Calculated properties

isolated slab with 5 metal-atom layers built from bulk ferroelectric Pca21 HfO2 in the (111) orientation, polar axis c, with 5 H2O taken up on each face per 45 Å² cell by r²SCAN+rVV10 (remark: this method missed its lab check; includes the effect of the field from its faces' net charge) -> energy change from the bare film (per H2O taken up, negative if favorable) -1.213 eV